{"formula": "Pd₂Y₄O", "sg": "P2₁/m, no. 11", "xc": "DFT-r2SCAN", "E_f [eV/atom]": -1.40}
{"formula": "Ag2TcF8", "sg": "C2/m", "xc": "r2SCAN+rVV10", "E_f [eV/atom]": -1.84}
{"formula": "(C10H10N2)(C4O4)", "sg": "P-1", "xc": "r2SCAN+rVV10", "E_f [eV/atom]": -0.20}
{"formula": "HfScGe₄", "sg": "Amm2, no. 38", "xc": "DFT-r2SCAN", "E_f [eV/atom]": -0.54}
{"formula": "Cu₃CoLa₂Ge₄", "sg": "P-4m2, no. 115", "xc": "DFT-r2SCAN", "E_f [eV/atom]": -0.54}
{"formula": "Ru₂NiBa₃O₉", "sg": "P-3m1, no. 164", "xc": "r2SCAN+U", "E_f [eV/atom]": -2.15}
{"formula": "Ti2Pt3Zn2", "sg": "R-3m", "xc": "DFT-r2SCAN", "E_f [eV/atom]": -0.77}
{"formula": "Ag₂PtMg", "sg": "P4/mmm, no. 123", "xc": "DFT-r2SCAN", "E_f [eV/atom]": -0.35}
{"formula": "RbK₃Te₂O₆", "sg": "P321, no. 150", "xc": "DFT-r2SCAN", "E_f [eV/atom]": -1.62}
{"formula": "Fe₃Cr₂SbP₆O₂₄", "sg": "P1, no. 1", "xc": "r2SCAN+U", "E_f [eV/atom]": -2.19}
{"formula": "IrFe", "sg": "Pnma, no. 62", "xc": "DFT-r2SCAN", "E_f [eV/atom]": -0.08}
{"formula": "MoCu₂CaBa₂O₈", "sg": "P4/mmm, no. 123", "xc": "DFT-r2SCAN", "E_f [eV/atom]": -2.25}
{"formula": "CoRh12Pt3", "sg": "P4/mmm", "xc": "DFT-r2SCAN", "E_f [eV/atom]": -0.01}
{"formula": "La3AuIn3Ge2", "sg": "P-62m", "xc": "DFT-r2SCAN", "E_f [eV/atom]": -0.79}
{"formula": "Mn₂I₃Br", "sg": "P3m1, no. 156", "xc": "r2SCAN+U+rVV10", "E_f [eV/atom]": -0.94}
{"formula": "Rh₆WMg₅", "sg": "Immm, no. 71", "xc": "DFT-r2SCAN", "E_f [eV/atom]": -0.51}
{"formula": "TiNbZn2", "sg": "P4/mmm", "xc": "DFT-r2SCAN", "E_f [eV/atom]": -0.20}
{"formula": "K₂PuO₆", "sg": "C2/m, no. 12", "xc": "DFT-r2SCAN", "E_f [eV/atom]": -1.87}
{"formula": "LiH₂F₃", "sg": "Pnma, no. 62", "xc": "r2SCAN+rVV10", "E_f [eV/atom]": -2.23}
{"formula": "Rh4IrCu", "sg": "C2/m", "xc": "DFT-r2SCAN", "E_f [eV/atom]": 0.03}
{"formula": "AuAgCs₄As₂", "sg": "C2/m, no. 12", "xc": "r2SCAN+rVV10", "E_f [eV/atom]": -0.56}
{"formula": "Al₄Pd₃Ru", "sg": "P4/mmm, no. 123", "xc": "DFT-r2SCAN", "E_f [eV/atom]": -0.89}
{"formula": "Y6Ni2Pt", "sg": "Immm", "xc": "DFT-r2SCAN", "E_f [eV/atom]": -0.47}
{"formula": "AuAgK₂H₆", "sg": "I4/mmm, no. 139", "xc": "DFT-r2SCAN", "E_f [eV/atom]": -0.17}
{"formula": "C₁₀H₇BrClNO", "sg": "P-1, no. 2", "xc": "r2SCAN+rVV10", "E_f [eV/atom]": -0.09}
{"formula": "AgYSrTeSe₂", "sg": "Cmcm, no. 63", "xc": "r2SCAN+rVV10", "E_f [eV/atom]": -1.61}
{"formula": "AlMg₂La₃", "sg": "P4/mmm, no. 123", "xc": "DFT-r2SCAN", "E_f [eV/atom]": -0.21}
{"formula": "RbSbSeO₆", "sg": "P312, no. 149", "xc": "DFT-r2SCAN", "E_f [eV/atom]": -1.23}
{"formula": "CH₅PO₃N₂", "sg": "P-1, no. 2", "xc": "r2SCAN+rVV10", "E_f [eV/atom]": -0.96}
{"formula": "C₂₆H₂₂Cu₃N₈O₁₀", "sg": "P-1, no. 2", "xc": "r2SCAN+rVV10", "E_f [eV/atom]": -0.28}
{"formula": "CuAg4Zn5", "sg": "P4/mmm", "xc": "DFT-r2SCAN", "E_f [eV/atom]": -0.04}
{"formula": "C₁₀H₂₄N₂O₂", "sg": "P2₁, no. 4", "xc": "r2SCAN+rVV10", "E_f [eV/atom]": -0.26}